First-principles data

Calculations on the reaction In-O + HBr → In-Br + H-O of one molecule with one In-O bond in In₂O₃ in non-crystalline form (at one 2.07 Å bond selected for low transition-state and product energies, attacked In coordinated by 5 O, leaving O by 3 In, In–O–In angles of 93° and 115° to the breaking bond) with rev-vdW-DF2 on r²SCAN+rVV10 geometries (remark: the same calculation in r2SCAN+rVV10 missed its lab check on reaction energies; a learned potential made the glass; other bonds change too; the search is unsure in glasses with a metal; the molecule splits at another bond first; the attacked bond doesn't fully break) yield a ΔrE relative to the infinitely separated molecule and glass, negative if exoergic of 0.12 eV.
Calculations on the reaction Al(CH3CH(CH2)CH3)2(CH2CHCH2)* → Al(CH3CH(CH2)CH3)(CH2CHCH2)* + CH3CH(CH2)CH3* on Al-terminated NiAl(100) with optB88-vdW//rev-vdW-DF2 (remark: this method puts whole depositions too far uphill) yield a reaction energy at infinite separation of the adsorbed species of -0.55 eV.
Calculations on the reaction O-H* + BH3 → O-BH2* + H2 (first ligand exchange) on hydroxylated monoclinic HfO2(-111), with 2.3 terminal OH and 2.3 bridging OH per nm² (1.31 nm² cell) with RPBE//r²SCAN+rVV10 (remark: not checked against measurements; other bonds change too) yield a net energy change from isolated reactants to isolated products of -1.76 eV, a pre-desorption reaction energy E_rxn (vs. separated reactants) of -1.68 eV and a desorption energy of the gas-phase product of -0.08 eV.
Calculations on the reaction La-O + NH3 → La-NH2 + H-O of one molecule with one La-O bond in La₂O₃ in non-crystalline form (avg. over 3 typical bond sites) with rev-vdW-DF2 on r²SCAN+rVV10 geometries (remark: the same calculation in r2SCAN+rVV10 missed its lab check on reaction energies; a learned potential made the glass; the search is unsure in glasses with a metal; at some sites the attacked bond doesn't fully break; at some sites it includes a lasting rearrangement of the glass) yield a ΔrE relative to the infinitely separated molecule and glass, negative if exoergic of 0.41 eV.
With rev-vdW-DF2, we obtain for SiCl₄* → SiCl₃* + Cl* on Si-terminated tetragonal WSi₂(112) with 14.5 preadsorbed Si atoms/nm² (surface cell area 1.24 nm²) (remark: not checked against measurements; an adsorbed state may be short-lived; the surface itself rearranges; the search may have missed a lower arrangement of the layer) a reaction energy at infinite separation of the adsorbed species of -1.66 eV.
With r²SCAN+rVV10//rev-vdW-DF2, we obtain for ring opening of adsorbed cyclo[CCHCHCHCHCH] to adsorbed CHCHCHCHCHC on the mixed Al/Ru-terminated RuAl(110) surface (remark: not checked against measurements; the slab's lower magnetic state isn't used) a reaction energy at infinite separation of the adsorbed species of -0.21 eV.
With r²SCAN+rVV10//rev-vdW-DF2, we obtain for the reaction Ir(hfac)* → Ir* + hfac* on Ir(100) (hfac: hexafluoroacetylacetonate) (remark: this method puts whole depositions too far uphill) a reaction energy at infinite separation of the adsorbed species of -0.05 eV.
With r²SCAN+rVV10//rev-vdW-DF2, we obtain for the surface reaction CHC* → C2* + H* on CsCl-type RuSi (110), Ru/Si-terminated, carrying 14.4 Si per nm² beforehand (surface cell area 0.97 nm²) (remark: not checked against measurements; an adsorbed state may be short-lived; the surface itself rearranges) a reaction energy at infinite separation of the adsorbed species of 0.76 eV.